DFT results

crystal  symmetry  method  computed min. direct gap [eV]  ρ [g/cm^3]  E_hull (compound itself excluded from the hull) [meV atom⁻¹]
Rb2AgInCl6 double perovskite  Fm-3m  HSEsol  2.29  3.67  -6